DFT results

Heusler ZrPd2Al in Fm-3m, no. 225
functional: HSE12
computed energy gap: 0.00 eV
experiment: band gap 0 eV (Heusler, a metal, no gap)